Formula, System, Theory, Energy of the next electron configuration found above the lowest (0.25 Å apart) [eV], Energy of the next electron configuration found above the lowest (0.3 Å apart) [eV], Energy of the next electron configuration found above the lowest (0.35 Å apart) [eV], Energy of the next electron configuration found above the lowest (0.45 Å apart) [eV], Energy of the next electron configuration found above the lowest (0.5 Å apart) [eV], Energy of the next electron configuration found above the lowest (0.8 Å apart) [eV]
pair of neutral Sc and Zr atoms in vacuum, minimum-energy electronic state among those found, scalar-relativistic r²SCAN, 0.63, 0.63, 0.19, 0.75, 0.35, 0.68